{"compound": "strontium titanium oxide", "space_group": "No. 74", "experiment": "SrTiO3 (isometric, Pm-3m): density = 5.13 g/cm³ (single crystal)", "method": "DFT-PBE", "density [g/cm³]": 5.00, "energy above the convex hull of competing phases [meV atom⁻¹]": -27, "cohesion energy [eV atom⁻¹]": 6.39}
{"compound": "MgS2", "space_group": "No. 58", "method": "DFT-r2SCAN", "K_0 [GPa]": 65}